DFT results

diamond cubic Si (space group Fd-3m), vacancy of Si next to a vacancy of Si, charge -1, spin 1/2, about Cs symmetry, nucleus: Si with 3 Si at 2.34 to 2.35 Å, with the most spin
functional: r²SCAN on HSE06 geometries
remark: the ground state is unsure; may not be the lowest state of this charge; may be spin-contaminated; not the lowest state that a search found; the isotropic part lacks core polarization
²⁹Si Fermi contact term: -335 MHz
silicon-29 dipolar hyperfine coupling constant (A∥ − A_iso)/2: -39.5 MHz